First-principles data

DFT-r2SCAN gives Y3Fe7B2 (R-3m) an average QTAIM charge of Y of 1.47 e, an average QTAIM charge of Fe of -0.35 e and an average QTAIM charge of B of -0.97 e.